DFT results

[HSE06-D3(BJ)//r2SCAN+rVV10] 2×1-reconstructed clean Si(001), reaction AsH2C(CH3)3(g) → AsHC(CH3)3* + H* (dissociative adsorption) at the two atoms of one dimer (bare Si and bare Si), 2.36 nm² surface cell (remark: not checked against measurements): E_ads before reaction (negative = bound) = -1.73 eV, reaction energy ΔE, separated reactants → product = -2.76 eV